First-principles data

[r2SCAN+rVV10] SiO2/Si0.75Ge0.25(001) strained to Si, Si dangling bond (backed by two Si and one Ge, a model of the Pb1 centre) near the interface, 1.0 Å into the Si0.75Ge0.25 from interface 1, total charge 0, reaction: Si-H + H′2 → Si-H′ + HH′ (remark: one path at one site in one model; the same calculation in HSE06 missed its lab check): energy of the initial state relative to the neutral passivated site alone and H2 in the gas = 0.02 eV, energy of the transition state relative to the neutral passivated site alone and H2 in the gas = 2.54 eV, energy of the final state relative to the neutral passivated site alone and H2 in the gas = -0.12 eV
[scalar-relativistic LDA] an isolated pair of neutral Ni and Pd atoms, lowest electronic state found, relative to the separate atoms (remark: not checked against measurements): interaction energy (0.7 Å apart) = 567.2 eV, interaction energy (0.8 Å apart) = 328.7 eV, interaction energy (0.9 Å apart) = 198.6 eV, interaction energy (1 Å apart) = 121.9 eV, interaction energy (1.1 Å apart) = 74.68 eV, interaction energy (1.2 Å apart) = 45.18 eV
[RPBE on rescaled r2SCAN geometries] AlIr in Pm-3m, freestanding [111]-oriented nanowire, 1.33 nm in diameter,, 54 atoms per repeat, as Al27Ir27 (remark: not checked against measurements): excess energy over the bulk crystal (0 K) = 0.528 eV/atom, excess energy per nominal surface area (0 K) = 2.05 J/m²
[harmonic transition-state theory on rev-vdW-DF2] CH3NH(ads) → CH3(ads) + NH(ads) on Rh(111) (remark: this method missed its lab check on barriers): log10 of the forward rate constant in s⁻¹ (200 °C) = -1.4, log10 of the forward rate constant in s⁻¹ (300 °C) = 1.2, log10 of the forward rate constant in s⁻¹ (400 °C) = 3.0, log10 of the backward rate constant in s⁻¹ (300 °C, per site at unit coverages) = -2.2
[rev-vdW-DF2//r2SCAN+rVV10] AlN(10-10) with coadsorbed NH2 (one on each surface Al) and H (one on each surface N), etch step *Al + *NH2 + HF(g) + HF(g) → *Al-F + HF(g) + NH3(g) (HF turning NH2 into NH3, with a second HF as the proton's relay), 0.93 nm² cell (remark: not checked against measurements): reaction energy (from the separated reactants to the separated products) = -1.37 eV, reaction energy (from the separated reactants to the adsorbed products, before desorption) = -1.37 eV, desorption energy of both gaseous products = 0.00 eV
[PBEsol ΔSCF on r2SCAN+rVV10 geometries] clean RuAl(110) surface, O atom (bonded to S, and to Al of the surface) of intact adsorbed SO2, coverage 1.00 per nm² (remark: its lab check passed, but had no case like this): core-level O 1s binding energy (from the Fermi level, calibrated to one measured line) = 530.35 eV
[ωB97M-V//PBE0-D3(BJ)] gas-phase reaction InH2(iBu) → InH2 + iBu (remark: not checked against measurements): bond dissociation enthalpy at 298 K = 257.8 kJ/mol, Gibbs energy of reaction at 298 K and 1 bar = 206 kJ/mol, Gibbs energy of reaction at 500 K and 1 bar = 170 kJ/mol, Gibbs energy of reaction at 700 K and 1 bar = 134 kJ/mol
[PBEsol ΔSCF on HSE06 geometries] orthorhombic Hf0.5Zr0.5O2(100)/amorphous SiO2 stack, Hf atom (bonded to 6 O at 2.10 to 2.18 Å; 2.2 Å from the defect's centre; 4.1 Å into the orthorhombic Hf0.5Zr0.5O2 from the interface) at an O vacancy (charge +1; spin moment 1 μB; 3.0 Å into the orthorhombic Hf0.5Zr0.5O2 from the interface) in a stack (remark: atoms' shifts narrowly missed their lab check; one small model of the interface; the alloy is an ordered stand-in; the mean of any spin-split line; the frozen core made Hf's shifts 21% too large in test molecules): core-level Hf 4f binding-energy shift (relative to the same atom without the defect) = -0.05 eV
[rev-vdW-DF2] B adatom overlayer on Pt(111), 1.29 nm² cell (remark: the surface itself rearranges; may be far too high, as forms that rebuild the surface were set aside): work function (7.0 per nm²) = 5.67 eV, mean Bader charge per adsorbate (7.0 per nm²) = 0.57 e, work function (9.3 per nm²) = 5.38 eV, mean Bader charge per adsorbate (9.3 per nm²) = 0.60 e, work function (14.8 per nm²) = 5.42 eV, mean Bader charge per adsorbate (14.8 per nm²) = 0.35 e
[CCSD(T)//ωB97X-D3(BJ)] O atom loss from gaseous IrO2(OH) to form IrO(OH) (remark: not checked against measurements; some of this molecule's thresholds have a large triples correction): bond dissociation energy at 0 K = 4.52 eV
[rev-vdW-DF2] Ag5 cluster adsorbed on graphene, lowest form found, unreacted with the surface (remark: the same calculation in r2SCAN+rVV10 missed its lab check; the program warned about an electronic state): binding energy per atom against isolated adatoms (positive if bound) = 1.23 eV, energy to detach one atom as an isolated adatom = 1.56 eV, energy per atom relative to the bulk metal = 1.35 eV, binding energy per atom against free atoms (positive if bound) = 1.42 eV, energy to split into adsorbed clusters of 3 and 2 atoms = 1.58 eV
[CCSD(T)//ωB97X-D3(BJ)] gas-phase dissociative electron attachment e⁻ + YMe2(OH) → YMe(OH) + CH3⁻ (remark: not checked against measurements): thermochemical threshold energy at 0 K = 2.72 eV
[r2SCAN+rVV10] 180° DW on (010) in o-Hf0.5Zr0.5O2 (Pca21), with the tetragonal pattern kept and the polar layers in register, cations ordered in planes that alternate along c, at +1% biaxial strain across the polar axis (remark: not checked against measurements): calculated band gap (of a single domain, on the supercell's k-mesh) = 4.50 eV, calculated band gap (with the walls, on the supercell's k-mesh) = 4.38 eV, valence band edge relative to a single domain's = 0.13 eV, conduction band edge relative to a single domain's = 0.02 eV
[scalar-relativistic r2SCAN] isolated system of one neutral tin atom and one neutral iridium atom, lowest electronic state found, relative to the separate atoms (remark: not checked against measurements): interaction energy (0.4 Å apart) = 8399.9 eV, interaction energy (0.45 Å apart) = 5831.9 eV, interaction energy (0.5 Å apart) = 4182.7 eV, interaction energy (0.6 Å apart) = 2307.3 eV, interaction energy (0.7 Å apart) = 1324.3 eV, interaction energy (0.8 Å apart) = 780.1 eV
[r2SCAN+rVV10] T-phase (P4mm) PbTiO3 (001) layer between two grounded Pt (001) contacts, 17 cation planes thick, ending in TiO2, fcc Pt strained to fit the film, abrupt single-domain model, with Nb in place of all the outermost cations at its top interface, polarized away from the top interface, at the interface that the polarization points away from (remark: not checked against measurements): areal density of contacts from the film's O to the electrode's Pt = 13.3 per nm², shortest length of contacts from the film's O to the electrode's Pt = 2.25 Å, mean length of contacts from the film's O to the electrode's Pt = 2.25 Å, areal density of contacts from the film's Nb to the electrode's Pt = 26.6 per nm², shortest length of contacts from the film's Nb to the electrode's Pt = 3.04 Å, mean length of contacts from the film's Nb to the electrode's Pt = 3.04 Å
[r2SCAN+rVV10] restructured a-Si3N4 with NH2 and NH groups after substituting F for 0.9 NH2 groups per nm², 1.16 nm² cell (remark: from a provisional projection; one patch of a glass that a learned potential made): mean ICOHP of the intact back bonds to N before the modification (surface Si bonded to 1 F of the added atoms) = -7.95 eV, mean ICOHP of the intact back bonds to N after the modification (surface Si bonded to 1 F of the added atoms) = -8.22 eV
[HSE06 on r2SCAN geometries] amorphous form of InGaZnO4, In atom (bonded to 5 O; 3.89 Å from the defect) at an O vacancy holding one H (charge -1; as H on metal; the missing O was bonded to 1 In, 1 Ga and 1 Zn; nearest metals In at 1.6 Å, Ga at 1.7 Å, Zn at 2.5 Å, Zn at 2.7 Å and Ga at 3.7 Å) (remark: such values missed their lab check, which had only other elements; a learned potential made the glass; metals trap two of the electrons, and in HSE06 such forms are almost never as stable as charge +1): quadrupole coupling C_Q of ¹¹⁵In = -171 MHz
[ωB97M-V//ωB97X-D3(BJ)] gas-phase dissociation SiCl(NHMe) → Si(NHMe) + Cl (remark: not checked against measurements): bond dissociation energy at 0 K = 4.62 eV
[BEEF-vdW on rev-vdW-DF2 geometries] clean Ta(110) single-crystal surface, ordered monolayer of the carboxylic acid C5H10O2 (R-COOH → RCOO* + ½ H2, R = butyl), 5.21 molecules per nm², 2 per cell (remark: not checked against measurements; a carboxylate has bent over, and binds through its carbon too): reaction energy per molecule (from the uncoated surface and the gas, negative if favourable) = -2.51 eV
[DFT-r2SCAN] Sn_Ta in a-Ta50C25N25, mean over sites (remark: a learned potential made the glass): Bader charge of Sn = 0.57 e, Bader volume of Sn = 17.5 Å³, magnetic moment of Sn = 0.0 μB, distance from Sn to its nearest atom = 2.27 Å
[ωB97M-V//ωB97X-D3(BJ)] formation of the IrO2⁺/F⁻ ion pair in electron collisions with free IrO2F molecules (remark: not checked against measurements): thermochemical threshold energy at 0 K = 11.25 eV
[RPBE//rev-vdW-DF2] CO2/RuSi(110) (CsCl-type, Ru/Si-terminated) (remark: the same calculation in rev-vdW-DF2 missed its lab check): adsorption energy (negative if bound) = 0.09 eV, formation energy (against H2O(g), CH4(g) and H2(g)) = 2.11 eV
[rev-vdW-DF2] CH3C(CH2)CH3 adsorbed on Al/Sc-terminated Al3Sc(111) (remark: this method missed its lab check): adsorption energy (negative if bound) = -0.63 eV, formation energy (against CH4(g) and H2(g)) = 2.66 eV
[transition-state theory on optB88-vdW//r2SCAN+rVV10] TiN(111) fully covered by F atoms sitting where the next N layer would be, H2 adsorbed, 0.93 nm² cell, gas at 10 Pa (remark: not checked against measurements): log10 of the equilibrium fractional coverage by the intact molecule, ignoring reactions (250 °C) = -6.4
[r2SCAN+rVV10] WCl5 on 4H-SiC(0001) terminated by one H atom per surface Si atom, coverage 1.02 per nm², intact: net Bader charge on the adsorbate = -0.02 e, vacuum level shift on adsorption = -0.15 eV, magnitude of the adsorbate's Hirshfeld spin moment = 0.99 μB
[DD-RSH-CAM] Al3YN4 in Cm, tantalum dopant on an yttrium site, an ordered alloy: highest stable charge = 2 e, lowest stable charge = 0.00 e
[optB88-vdW//rev-vdW-DF2] surface reaction CH2NC(CH3)NC* + O* ⟶ CHNC(CH3)NC* + OH* on the Ni(111) slab (remark: not checked against measurements): reaction energy (each species adsorbed separately) = 0.12 eV
[r2SCAN ΔSCF on r2SCAN+rVV10 geometries] hydroxylated (-111) face of monoclinic-phase HfO2 bearing 2.3 terminal and 2.3 bridging OH groups per square nanometer, Mo atom (bonded to 6 C) of intact adsorbed Mo(CO)6, coverage 0.76 per nm² (remark: its lab check passed, but had no case like this; its calibration, in a metal, may not carry over; a bond of the surface opens; less sure for a transition metal in a compound): core-level Mo 3d5/2 binding energy (from the vacuum level of the adsorbate-free surface, calibrated to one measured line) = 233.25 eV
[rev-vdW-DF2] cyclo[C(CHC)CCCHCHCH] adsorbed on Mo(321): shortest bond from adsorbate C to surface Mo = 2.05 Å, longest C-C bond length within the adsorbate = 1.48 Å
[transition-state theory on r2SCAN+rVV10] Si(100)-(2×1), with one H on each dimer atom, etch step (*Si)2(*SiH)Si(CH3) + HF(g) → (*Si)2SiF(CH3) + *SiH2 (HF breaking the Si-Si dimer bond), 1.18 nm² cell (remark: this method missed its lab check on barriers): log10 of the rate of crossing the barrier in s⁻¹ (from the gas at 1 Torr, per free site, 25 °C) = -18.5, log10 of the rate of crossing the barrier in s⁻¹ (from the gas at 1 Torr, per free site, 250 °C) = -9.3, log10 of the rate of crossing the barrier in s⁻¹ (from the gas at 1 Torr, per free site, 600 °C) = -4.2, log10 of the rate constant of crossing the barrier in s⁻¹ (from the adsorbed state, 25 °C) = -12.3, log10 of the rate constant of crossing the barrier in s⁻¹ (from the adsorbed state, 250 °C) = -2.0
[DFT (LDA)] Mg and Si co-doped wurtzite AlN (25% and 25% of cation sites, respectively), stress-free, one quasi-random Al24Mg12Si12N48 cell: static permittivity perpendicular to c (at fixed strain) = 8.57, static permittivity along c (at fixed strain) = 9.85
[a collision-limit estimate on PBE0-D3(BJ)] gas-phase reaction SnCl3(NHEt) → SnCl3 + NHEt (remark: not checked against measurements): log10 of an upper bound on the high-pressure rate constant in s⁻¹ (200 °C) = -9.0, log10 of an upper bound on the high-pressure rate constant in s⁻¹ (300 °C) = -4.0, log10 of an upper bound on the high-pressure rate constant in s⁻¹ (400 °C) = -0.5